Computed values

Calculations on Ga on Al's site next to a vacancy of Al in alpha-Al2O3 (R-3c) (charge -2, spin 1/2, about C1 symmetry) with HSE yield an integrated spin density summed over all Al sites of -0.02 electrons, an integrated spin density summed over all Ga sites of 0.00 electrons and an integrated spin density summed over all O sites of 1.02 electrons.
Calculations on a defect pair of magnesium at the aluminum position and titanium at the aluminum position in AlN (q = +1, S = 1/2, approximate Cs symmetry) with r2SCAN on HSE06 geometries yield an integrated spin density summed over all Al sites of -0.01 electrons, an integrated spin density summed over all Mg sites of 0.02 electrons, an integrated spin density summed over all N sites of 0.98 electrons and an integrated spin density summed over all Ti sites of 0.00 electrons.